DFT results

Y₂ErLi₃Se₆ (space group C2/m)
functional: r2SCAN shifted to the HSE06 gap
refractive index along c* at a wavelength of 589 nm: 2.52
a-axis refractive index at 589 nm: 2.66
n (E ∥ b, λ = 589 nm): 2.66

Sc₂S₂ICl (space group Pmm2)
functional: r2SCAN+rVV10 shifted to the HSE06 gap
a-axis refractive index at 589 nm: 2.59
n (E ∥ b, λ = 589 nm): 2.55
refractive index n in the crystallographic c direction at λ = 589 nm: 2.37

SnNd₂S₅ (space group Pbam)
functional: r2SCAN shifted to the HSE06 gap
a-axis refractive index at 589 nm: 3.29
n (E ∥ b, λ = 589 nm): 3.21
refractive index n in the crystallographic c direction at λ = 589 nm: 3.08

C₁₇H₉Cl₂NO₃Pb (space group P1̄)
functional: r2SCAN+rVV10 shifted to the HSE06 gap
n (λ = 589 nm, E at 26° to a): 1.77
n at 589 nm along the indicatrix axis 6° from the crystallographic c axis: 2.43
refractive index at 589 nm for light polarized at 19° to b: 2.89

HgRbF₄ (space group C2/c)
functional: r2SCAN shifted to the HSE06 gap
n (E ∥ b, λ = 589 nm): 1.70
n at 589 nm along the indicatrix axis 7° from the crystallographic c axis: 1.73
index of refraction at 589 nm approximately perpendicular to the bc-plane: 1.88

CdRb₃B₅O₁₀ (space group P2₁/c)
functional: r2SCAN shifted to the HSE06 gap
n at 589 nm along the indicatrix axis 5° from the crystallographic c axis: 1.56
index of refraction at 589 nm approximately perpendicular to the bc-plane: 1.57
n (E ∥ b, λ = 589 nm): 1.57

NbAsO₄ (space group Pnna)
functional: r2SCAN shifted to the HSE06 gap
a-axis refractive index at 589 nm: 2.40
n (E ∥ b, λ = 589 nm): 2.20
refractive index n in the crystallographic c direction at λ = 589 nm: 2.29

CaAgCoF6 (space group Cc)
functional: r2SCAN+U shifted to the HSE06 gap
n (λ = 589 nm, E at 32° to a): 2.06
n at 589 nm along the indicatrix axis 32° from the crystallographic c axis: 2.23
n (E ∥ b, λ = 589 nm): 2.39

FeHfF6 (space group P-1)
functional: r2SCAN+U shifted to the HSE06 gap
n (λ = 589 nm, E at 56° to a): 1.48
n (λ = 589 nm, E at 34° to a): 1.49
n at 589 nm along the indicatrix axis 34° from the crystallographic c axis: 1.50

Ta₁₀NiBa₄O₃₀ (space group C2)
functional: r2SCAN+U shifted to the HSE06 gap
refractive index along a* (λ = 589 nm): 2.15
n (E ∥ b, λ = 589 nm): 2.17
refractive index n in the crystallographic c direction at λ = 589 nm: 2.20

InBiO₃ (space group Pnma)
functional: r2SCAN shifted to the HSE06 gap + spin-orbit coupling
a-axis refractive index at 589 nm: 2.45
n (E ∥ b, λ = 589 nm): 2.50
refractive index n in the crystallographic c direction at λ = 589 nm: 2.51

U₃AgK₃S₈ (space group R3̄m)
functional: r2SCAN+rVV10 shifted to the HSE06 gap
ordinary index n_o at 589 nm (E ⊥ c): 3.40
refractive index n in the crystallographic c direction at λ = 589 nm: 2.14

SrAl₂P₂O₈F₂ (space group P2₁2₁2₁)
functional: r2SCAN shifted to the HSE06 gap
a-axis refractive index at 589 nm: 1.58
n (E ∥ b, λ = 589 nm): 1.60
refractive index n in the crystallographic c direction at λ = 589 nm: 1.60

K₂N₂O₅ (space group P1)
functional: r2SCAN shifted to the HSE06 gap
n at 589 nm along the indicatrix axis 29° from the crystallographic c axis: 1.36
refractive index at 589 nm for light polarized at 37° to b: 1.54
n (λ = 589 nm, E at 48° to a): 1.68

CsAuF6 (space group R-3)
functional: r2SCAN shifted to the HSE06 gap
ordinary index n_o at 589 nm (E ⊥ c): 1.69
refractive index n in the crystallographic c direction at λ = 589 nm: 1.70

Cu₂Ti₃SbP₆O₂₄ (space group R3)
functional: r2SCAN+U shifted to the HSE06 gap
ordinary index n_o at 589 nm (E ⊥ c): 1.86
refractive index n in the crystallographic c direction at λ = 589 nm: 2.42

VNaCl₄ (space group C2/c)
functional: r2SCAN+U+rVV10 shifted to the HSE06 gap
n at 589 nm along the indicatrix axis 43° from the crystallographic c axis: 1.77
n (E ∥ b, λ = 589 nm): 1.91
n (λ = 589 nm, E at 13° to a): 1.92

GaLa₅Te₈ (space group I4̄)
functional: r2SCAN+rVV10 shifted to the HSE06 gap
ordinary index n_o at 589 nm (E ⊥ c): 4.40
refractive index n in the crystallographic c direction at λ = 589 nm: 4.21

Bi2Se3 (space group R-3c)
functional: r2SCAN+rVV10 shifted to the HSE06 gap
ordinary index n_o at 589 nm (E ⊥ c): 5.78
refractive index n in the crystallographic c direction at λ = 589 nm: 5.29

BaCo₂P₂O₈ (space group R3̄)
functional: r2SCAN+U shifted to the HSE06 gap
ordinary index n_o at 589 nm (E ⊥ c): 1.77
refractive index n in the crystallographic c direction at λ = 589 nm: 1.76

Li₆Ge₂O₇ (space group P2₁/c)
functional: r2SCAN shifted to the HSE06 gap
n at 589 nm along the indicatrix axis 39° from the crystallographic c axis: 1.67
n (λ = 589 nm, E at 11° to a): 1.68
n (E ∥ b, λ = 589 nm): 1.68

C12H12CuN2O6 (space group Cc)
functional: r2SCAN+rVV10 shifted to the HSE06 gap
n at 589 nm along the indicatrix axis 30° from the crystallographic c axis: 1.66
n (λ = 589 nm, E at 36° to a): 1.70
n (E ∥ b, λ = 589 nm): 1.74

C17H21NO (space group P-1)
functional: r2SCAN+rVV10 shifted to the HSE06 gap
n at 589 nm along the indicatrix axis 42° from the crystallographic c axis: 1.60
refractive index at 589 nm for light polarized at 27° to b: 1.84
n (λ = 589 nm, E at 31° to a): 1.90

BaCrF5 (space group C2/c)
functional: r2SCAN+U shifted to the HSE06 gap
refractive index n in the crystallographic c direction at λ = 589 nm: 1.46
n (E ∥ b, λ = 589 nm): 1.48
refractive index along a* (λ = 589 nm): 1.50